crystal & symmetry & case & theory & result \\
\hline
MgScGaO4 & R3m & +3% biaxial strain in the (0001) plane, other dimensions held & SevenNet-l3i5 (machine-learned potential) & E_strained − E_unstrained 21.73 meV atom⁻¹; half-trace of the in-plane stress tensor (compression negative) 9.321 GPa \\
Cd5S2SeTe2 & I-4m2 & -2.4% uniaxial strain along [001] & DFT-PBE & average volume per atom 30.6 Å^3/atom \\